Calculated properties

low-density a-InGaZnO4 (ρ = 5.24 g/cm³), Zn atom (bonded to 4 O; 2.41 Å from the defect) at interstitial H (charge +1; as a hydroxyl; nearest metals Zn at 2.4 Å, Zn at 2.4 Å, In at 2.7 Å, In at 2.7 Å and In at 2.7 Å)
functional: HSE06 on r2SCAN geometries
remark: such values missed their lab check; a learned potential made the glass
QCC C_Q for Zn-67: 19.0 MHz